1. RbBeAs (space group P63/mmc): HSE V/N 24.4 Å3/atom
2. Fr5BrClI3 (space group P1), Cm order with 37% unlike pairs: r2SCANh computed band gap Eg 4.57 eV
3. C22H12S4 (space group P-1): DFT-LDA computed band gap Eg 1.50 eV
4. Cd4PbS3Te2 (space group Cm), fixed Cd4HgS3Te2 cell: r²SCAN (remark: doubtful) hole effective mass (harmonic mean over directions) 1.143 mₑ